DFT results

We ran ωB97X-D3(BJ) on the gas-phase ligand exchange MnCp2 + AlCl3 → MnCpCl + AlCpCl2 and found that its Al–Cl bond length (reacting bond, second reactant) is 2.07 Å, its MBO of the reacting Al–Cl bond in reactant 2 is 1.27 and its Hirshfeld atomic charge q(Al) in the second reactant is 0.54 e.